gas-phase reaction Y(allyl)3 → Y(allyl)2 + allyl
functional: a collision-limit estimate on ωB97M-V//PBE0-D3(BJ)
remark: not checked against measurements
log10 of an upper bound on the high-pressure rate constant in s⁻¹ (200 °C): -14.8
log10 of an upper bound on the high-pressure rate constant in s⁻¹ (300 °C): -8.7
log10 of an upper bound on the high-pressure rate constant in s⁻¹ (400 °C): -4.5

V_O + F near the interface of a-HfO2 on a-In2O3, d_int = 6.5 Å (in a-In2O3, from interface #1)
functional: HSE06 hybrid DFT
remark: one site in one model
net spin moment (charge state +1): 0.00 μB
length of the F atom's shortest bond, to In (charge state +1): 2.26 Å
intrinsic atomic orbital (IAO) charge of the F atom (charge state +1): -0.53 e

Sr-Ge co-doped wurtzite GaN with 25% Sr and 25% Ge on the cation sites, stress-free, Ga24Sr12Ge12N48 SQS supercell, one configuration
functional: HSE06 hybrid DFT
remark: the same calculation in r2SCAN+rVV10 missed its lab check
optical permittivity perpendicular to c: 5.43
optical permittivity along c: 5.44

clean C54-TiSi2(001), S atom (bonded to H and C, and to Ti of the surface) of intact adsorbed BuSH, adsorption density 0.64 nm⁻²
functional: r2SCAN ΔSCF on r2SCAN+rVV10 geometries
remark: its lab check passed, but had no case like this; the thin slab distorts; the surface is metastable, as it has a lower form
core-level S 2p3/2 binding energy (from the Fermi level, calibrated to one measured line): 163.97 eV